Computed values

Formula	Space group	Case	Theory	Remark	Result
Ga7AlSb8	F-43m	electrons	r2SCAN + spin-orbit coupling	The undoped crystal's own electrons and holes change the coefficient by 10 μV/K or more up to 10¹⁸ per cm³ at 600 K and up to 10¹⁹ at 900 K, and the second set's often at heavier doping and lower temperature too. Those values hang on the gap, and on giving electrons and holes the same relaxation time. r2SCAN usually makes a gap too narrow. HSE06 gives these bands a gap of 0.76 eV	peak τ-scaled power factor σS²/τ at 300 K 8.5 ×10¹⁰ W/(m K² s); peak τ-scaled power factor σS²/τ at 600 K 29 ×10¹⁰ W/(m K² s); peak τ-scaled power factor σS²/τ at 900 K 64 ×10¹⁰ W/(m K² s)
monoclinic La<sub>4</sub>N<sub>2</sub>Te<sub>2</sub>S	C2/m	-	r2SCAN and r2SCAN+rVV10	-	frequency of the highest polar LO mode 576 1/cm
trigonal BiGeTe<sub>3</sub>	P-31m	-	r2SCAN+rVV10	-	pressure coefficient dω/dp of the highest optical phonon 2.4 cm-1/GPa; Grüneisen parameter of the highest-frequency mode 0.17; minimum phonon Gruneisen parameter with a low-frequency cutoff of 50 cm-1 -0.3; volumetric elastic modulus 21 GPa
cubic AgCu<sub>7</sub>	Fm-3m	T = 600 K	r²SCAN	metallic, and in good metals electrons carry most of the heat; by r2SCAN, their part is 340 W/(m K) at 300 K; the lattice part leaves out scattering by electrons, so may be too high	lattice thermal conductivity 2.3 W m⁻¹ K⁻¹; isotopically pure lattice thermal conductivity 2.3 W m⁻¹ K⁻¹; lattice thermal conductivity at a grain size of 100 nm 2.1 W m⁻¹ K⁻¹; thermal diffusivity α (lattice only) 0.68 mm²/s; isochoric volumetric heat capacity 3.34 MJ/(m³ K); heat-capacity-weighted relative anharmonic linewidth (% of phonon frequency) 5.6